{"formula": "Ti2W3Sn", "sg": "Cmmm", "xc": "r2SCAN", "density [g/cm³]": 12.74, "mean distance to the nearest neighbour [Å]": 2.748, "lattice constant a [Å]": 4.405, "lattice constant b [Å]": 13.04, "lattice constant c [Å]": 3.475, "mean distance from the Ti site to its 14 nearest neighbours [Å]": 2.975}
{"formula": "Ti2MoAl", "sg": "P4/mmm", "xc": "WC", "volume [Å³ per atom]": 15.9}
{"formula": "Rb2TeO2F4", "sg": "I4/m", "case": "-2.25% uniaxial strain along [100]", "xc": "r2SCAN", "remark": "doubtful: two programs disagree under PBEsol", "extinction coefficient at 193 nm": 0.126}
{"formula": "FeCu7", "sg": "Fm-3m", "xc": "MACE-MPA-0 (machine-learned potential)", "shear modulus (Hill average) [GPa]": 45.27, "Young's modulus (Hill average) [GPa]": 121.9, "elastic constant C11 [GPa]": 158.7, "elastic constant C12 [GPa]": 119.5, "elastic constant C44 [GPa]": 78.50, "Poisson's ratio (Hill average)": 0.347}
{"formula": "LaNbB4", "sg": "P6/mmm", "xc": "r2SCAN", "energy of formation [eV per atom]": -0.64}
{"formula": "Cr6GaGe", "sg": "Pm-3", "case": "-1.2% biaxial strain in the (001) plane", "xc": "r2SCAN", "density [g/cm³]": 8.188, "mean distance to the nearest neighbour [Å]": 2.312, "shortest distance from Ge to its first shell of neighbours [Å]": 2.511, "longest distance from Ge to its first shell of neighbours [Å]": 2.543, "strain normal to the (001) plane [%]": 0.773}
{"formula": "Pb5S3SeTe", "sg": "R3m", "xc": "r2SCAN", "energy of formation [eV per atom]": -0.63}
{"formula": "AgCu2Cl4", "sg": "P-42m", "case": "under 1 GPa", "xc": "MACE-MPA-0 (machine-learned potential)", "volume [Å³ per atom]": 23.8}
{"formula": "trirutile LiNbWO6", "xc": "r2SCAN", "energy of formation [eV per atom]": -2.62}
{"formula": "YCrB4", "sg": "Cmmm", "xc": "r2SCAN", "density of states within about 0.4 eV of the Fermi level [states/eV per atom]": 0.189}
{"formula": "Fe8Al", "sg": "I4/mmm", "xc": "PET-OMat-S (machine-learned potential)", "energy of formation [eV per atom]": -0.09}
{"formula": "In3Al2BP6", "sg": "P3m1", "case": "under 6 GPa", "xc": "MACE-MPA-0 (machine-learned potential)", "volume [Å³ per atom]": 20.7}
{"formula": "K2AuCuSe2", "sg": "C2/m", "case": "under biaxial strain of -0.75% in the (010) plane", "xc": "MACE-MPA-0 (machine-learned potential)", "volume [Å³ per atom]": 32.2}
{"formula": "BaSeP2O8", "sg": "C2/m", "xc": "r2SCAN", "remark": "doubtful", "mean electron mass [electron masses]": 1.03}
{"formula": "Hg3CdS4", "sg": "P-43m", "xc": "r2SCAN", "remark": "doubtful: two programs disagree under PBEsol", "energy of formation [eV per atom]": -0.34}
{"formula": "Pd2PTe3", "sg": "P-3m1", "case": "at the lattice parameters of Pd2AsTe3", "xc": "TM", "density of states within about 0.4 eV of the Fermi level [states/eV per atom]": 0.408}